Simulation summary

According to LAK on r2SCAN geometries, an O atom (bonded to 2 Ga and 2 Zn; to 1 Ga and 3 Zn without the defect; 3.72 Å from the defect) at an O vacancy (charge +2; the missing O was bonded to 1 Ga and 3 Zn; nearest metals Zn at 2.1 Å, Zn at 2.3 Å, Zn at 2.5 Å, Ga at 3.1 Å and Zn at 3.3 Å) in amorphous Ga-Zn oxide (Ga:Zn = 1:2) (remark: such values missed their lab check; a learned potential made the glass; includes a lasting rearrangement of the glass) has a NQCC C_Q for ¹⁷O of -3.23 MHz.
According to r2SCAN+rVV10, hexafluorobutadiene adsorbed on bare β-Si3N4(0001) (coverage 0.67 per nm², intact) (remark: the surface is metastable, as it has a lower form; at best metastable, as a reacted form is lower in r2SCAN+rVV10) has a Q_Bader(adsorbate), net of -0.50 e and a VL shift upon adsorption of -0.36 eV.
At the PBEsol at r2SCAN's lattice level, Mg_{Ga}-In_{Ga} in GaN (charge -1, Cs symmetry, local vibrational mode: the 3rd highest of 3, in a phonon gap) (remark: its lab check passed, but had no case like this) shows a harm. freq. of 353 cm⁻¹.
At the PBEsol with a finer k-mesh on r2SCAN+rVV10 geometries level, a slab of Pca2_1 Hf0.5Zr0.5O2(111) in contact on both sides with the (111) surface of short-circuited platinum electrodes (6 cation planes thick, ordered alloy, fcc Pt strained to fit the film, abrupt single-domain model, polarization counted from cubic fluorite, polarized from bottom to top, with one O vacancy just above cation plane 4 from the bottom (by its place in the cubic fluorite), on a site that is fourfold in the bulk, one per 45 Å², neutral cell) (remark: not checked against measurements; an electrode reconstructed; includes a change in the film far from the defect) shows a defect formation energy of the vacancy (chemical potential from O2 at 0 K, no correction applied) of 5.71 eV.